DFT results

With AFQMC on the volume (against r²SCAN), we obtain for Rb3OI (Pm-3m, no. 221) a ΔV/V (AFQMC − DFT) of -1.8 %. Calculations on beta-MoSi2 (P6_222, no. 180) with AFQMC on the volume (against r²SCAN) yield a ΔV/V (AFQMC − DFT) of 1.6 %. Calculations on ZrSi2O6 (P-31m, no. 162) with AFQMC on the volume (against r²SCAN) yield a ΔV/V (AFQMC − DFT) of -0.4 %. With AFQMC on the volume (against r²SCAN), we obtain for Ca3PN (Pm-3m, no. 221) a ΔV/V (AFQMC − DFT) of 1.0 %. With AFQMC on the volume (against r²SCAN+rVV10), we obtain for Fr2Te (Fm-3m) a ΔV/V (AFQMC − DFT) of -0.2 %.